tetragonal Cd1 Hg1 Se8 Si2 Tl4 (space group No. 111), fixed Tl₄CdHgSi₂Te₈ cell
functional: evGW0@r2SCAN
energy at which optical absorption first reaches 10 per micrometre: 2.561 eV
power reflection coefficient at 589 nm: 24.20 %
refractive index at 589 nm: 2.937
refractive index at 193 nm: 1.733
k (193 nm): 1.664